## yttrium titanium nitride (YTiN) in Pmmn, #59
DFT (r2SCAN) results
E_f: -1.31 eV per atom

## Bi2GaGe in R-3m, #166
r2SCAN+rVV10 results
E_f: 0.10 eV per atom

## LiSTeY in P3m1, #156
r2SCAN+rVV10 results
E_f: -1.74 eV per atom

## chromium manganese arsenide (Cr2MnAs2) in P4/nmm, #129
r2SCAN+rVV10 results
E_f: -0.28 eV per atom

## CoGeNi4O8 in F-43m, #216
r2SCAN+U results
E_f: -1.36 eV per atom

## barium bismuth cobalt oxide (Ba2BiCoO5) in P21/c, #14
r2SCAN+U results
E_f: -2.07 eV per atom

## FeGaB in R-3m
DFT (r2SCAN) results
E_f: -0.10 eV per atom

## scandium hafnium silicide (Sc2HfSi) in I41, #80
DFT (r2SCAN) results
E_f: -0.51 eV per atom

## Hf9Zr5Ge2O32 in P-42m
DFT (r2SCAN) results
E_f: -3.51 eV per atom

## cesium mercury tin telluride (Cs2HgSnTe4) in I-42m, #121
r2SCAN+rVV10 results
E_f: -0.73 eV per atom

## chalcopyrite AgAlTe2
DFT (r2SCAN) results
E_f: -0.44 eV per atom

## scandium indium oxide (ScIn5O4) in P-3, #147
DFT (r2SCAN) results
E_f: -1.67 eV per atom

## yttrium gold sulfide (YAu3S3) in P2/c, #13
r2SCAN+rVV10 results
E_f: -0.86 eV per atom

## radium lead telluride (Ra5Pb2Te4) in R-3m, #166
optB86b-vdW results
E_f: -1.36 eV per atom

## zinc zirconium nitride (ZnZrN2) in R-3m, #166
r2SCANh results
E_f: -1.05 eV per atom

## Ge2La2N5V in P-1, #2
DFT (r2SCAN) results
E_f: -0.72 eV per atom

## Ba2P4Si in I-42d, #122
DFT (r2SCAN) results
E_f: -0.96 eV per atom

## molybdenum manganese antimonide (MoMnSb2) in P63/m, #176
r2SCAN+rVV10 results
E_f: 0.05 eV per atom

## BrSi in P-3m1, #164
DFT (r2SCAN) results
E_f: -0.50 eV per atom

## Mo3GaC2 in P63/mmc, no spin
DFT (r2SCAN) results
E_f: -0.05 eV per atom

## intermetallic Ru2CuSn in P3, #143
DFT (r2SCAN) results
E_f: 0.03 eV per atom

## MgSb2SiTe6 in P-1, #2, NSP calculation
r2SCAN+rVV10 results
E_f: -0.27 eV per atom

## magnesium vanadium oxide (Mg2VO3) in Ibam, #72
r2SCAN+U results
E_f: -2.73 eV per atom

## Sb2Se7V in P-1, #2
r2SCAN+rVV10 results
E_f: -0.39 eV per atom